Calculated properties

- Ba2IrO6Zn (Fm-3m): r²SCAN (remark: not the ground state; without LO-TO splitting) top optical phonon 733 cm-1
- InAl4Sb5 (I-4): PET-OMAD-S (machine-learned potential) elastic constant C44 34.87 GPa, Poisson's ratio (Hill average) 0.268, Vickers hardness (empirical estimate) 4.061 GPa, longitudinal speed of sound in a polycrystal 4.302 km/s, transverse speed of sound in a polycrystal 2.420 km/s, elastic Debye temperature 257.8 K
- MgHfNi2 (Immm): PET-OMat-S (machine-learned potential) highest zone-centre vibration of the computed cell 294.1 cm⁻¹
- InGa$_2$P$_2$As (I$\bar{4}$m2), (001) biaxial strain, ε = +3.6%: r²SCAN energy relative to the unstrained cell 20.03 meV/atom, mean in-plane stress, positive in tension 3.791 GPa
- AlB$_2$N$_2$P (I$\bar{4}$m2): vdW-DF2 hole mass (harmonic mean over directions) 0.474 m_e, shear modulus (Hill average) 119.3 GPa, Young's modulus (Hill average) 295.8 GPa, elastic constant C11 433.8 GPa, elastic constant C12 19.23 GPa
- Cu$_4$Al (C2/m): HSE06 (remark: doubtful: it includes the strain energy of another functional's geometry) energy of formation -0.15 eV/atom
- InBiTe2 (R3m): r²SCAN volume 35.5 Å³/atom
- YLuV$_2$Se$_8$ (I$\bar{4}$), (001) biaxial strain, ε = +1.5%: HSE12 calculated smallest direct gap 1.159 eV
- NbRh (P4/mmm), [100]–[001] shear strain: +1.2%: HISS density of states within about 0.2 eV of the Fermi level 0.664 states/eV per atom, mean Fermi velocity 7.363 10⁵ m/s, energy relative to the unstrained cell 0.832 meV/atom, shear stress 1.415 GPa
- Heusler Co$_2$MnGa (Fm$\bar{3}$m), (111) biaxial strain, ε = +1%: PBEsol+DMFT largest lasting moment of a d shell in the paramagnet 3.326 μB, largest instantaneous moment of a d shell 3.532 μB
- W$_2$MoSi$_2$C$_5$ (P3m1): BLYP (remark: doubtful: it includes the strain energy of another functional's geometry) energy of formation 0.20 eV/atom
- Sn3Ge2Pb7 (Cm): r²SCAN+rVV10 calculated band gap 0.00 eV